Computed values

According to HSE06 on r2SCAN+rVV10 geometries, non-polar orthorhombic (Pbcn) Hf0.5Zr0.5O2 with Sn on 6.25% of the cation sites (clamped to the polar phase's (001) plane at -2% biaxial strain, in its own lowest orientation, one quasi-random Hf15Zr15Sn2O64 cell) (remark: not checked against measurements) has an E_HOMO − E_HOMO(polar Pca2_1 film), anion-aligned of -0.40 eV and an anion-aligned conduction band edge, with the polar Pca21 film's conduction band edge as zero of 0.04 eV. According to HSE06 on r2SCAN+rVV10 geometries, vacancy-compensated Er-doped Pca2₁ HfO2, Er on 6.25% of cation sites and vacancies on 1.56% of O sites (epitaxial constraint: polar phase (111), biaxial strain 0%, orientation of lowest energy for this phase, 1 SQS, Hf30Er2O63) (remark: not checked against measurements; 4f levels left out) has an E_HOMO − E_HOMO(polar Pca2_1 film), anion-aligned of 0.00 eV and an anion-aligned conduction band edge, with the polar Pca21 film's conduction band edge as zero of 0.00 eV. According to HSE06 on r2SCAN+rVV10 geometries, titanium-doped HfO2, orthorhombic, space group Pbcn (No. 60), 12.5% cation-site doping (epitaxial constraint: polar phase (001), biaxial strain -2%, orientation of lowest energy for this phase, 1 SQS, Hf28Ti4O64) (remark: not checked against measurements) has an E_HOMO − E_HOMO(polar Pca2_1 film), anion-aligned of -0.44 eV and an anion-aligned conduction band edge, with the polar Pca21 film's conduction band edge as zero of 0.01 eV. According to HSE06 on r2SCAN+rVV10 geometries, t-phase Hf0.5Zr0.5O2 (P42/nmc) with 6.25% Ba (cation-site basis) and 3.12% compensating O vacancies (O-site basis) (epitaxial constraint: polar phase (111), biaxial strain -2%, orientation of lowest energy for this phase, 1 SQS, Hf15Zr15Ba2O62) (remark: not checked against measurements; the tetragonal cell is distorted, and is tetragonal only on average) has an E_HOMO − E_HOMO(polar Pca2_1 film), anion-aligned of 0.01 eV and an anion-aligned conduction band edge, with the polar Pca21 film's conduction band edge as zero of 0.04 eV. At the HSE06 on r2SCAN+rVV10 geometries level, monoclinic (P21/c) ZrO2 with Ti on 12.5% of the cation sites (clamped to the polar phase's (111) plane at 0% biaxial strain, in its own lowest orientation, one quasi-random Zr28Ti4O64 cell) (remark: not checked against measurements; the monoclinic phase is strongly distorted) shows an E_HOMO − E_HOMO(polar Pca2_1 film), anion-aligned of -0.15 eV and an anion-aligned conduction band edge, with the polar Pca21 film's conduction band edge as zero of 0.11 eV. At the HSE06 on r2SCAN+rVV10 geometries level, vacancy-compensated La-doped Pca2₁ ZrO2, La on 6.25% of cation sites and vacancies on 1.56% of O sites (epitaxial constraint: polar phase (001), biaxial strain 0%, orientation of lowest energy for this phase, 1 SQS, Zr30La2O63) (remark: not checked against measurements) shows an E_HOMO − E_HOMO(polar Pca2_1 film), anion-aligned of 0.00 eV and an anion-aligned conduction band edge, with the polar Pca21 film's conduction band edge as zero of 0.00 eV. At the HSE06 on r2SCAN+rVV10 geometries level, vacancy-compensated Ba-doped Pca2₁ Hf0.5Zr0.5O2, Ba on 3.12% of cation sites and vacancies on 1.56% of O sites (epitaxial constraint: polar phase (111), biaxial strain -1%, orientation of lowest energy for this phase, 1 SQS, Zr16Hf15BaO63) (remark: not checked against measurements) shows an E_HOMO − E_HOMO(polar Pca2_1 film), anion-aligned of 0.00 eV and an anion-aligned conduction band edge, with the polar Pca21 film's conduction band edge as zero of 0.00 eV.